- Cs2PaF7 (space group C2/c, monoclinic): r2SCAN meta-GGA net spin moment 0.0 μB/atom
- RuIrP (space group P4/nmm, tetragonal): r2SCAN meta-GGA net spin moment 0.0 μB/atom
- Nb2AlGeSb2 (space group Amm2): r2SCAN meta-GGA net spin moment 0.0 μB/atom
- Bi2Mg3Cl12 (space group P312): r²SCAN+rVV10 net spin moment 0.0 μB/atom
- Tc4NiC2 (space group C2/m, monoclinic): r2SCAN meta-GGA (remark: the magnetic order is undecided) net spin moment 0.0 μB/atom
- Ca3YNi6 (space group Cm): r2SCAN meta-GGA net spin moment 0.0 μB/atom
- tin(IV) sulfide (space group P63/mmc, hexagonal): r²SCAN+rVV10 net spin moment 0.0 μB/atom
- Heusler Ni2MnGe (space group Fm-3m): r2SCAN meta-GGA net spin moment 1.1 μB/atom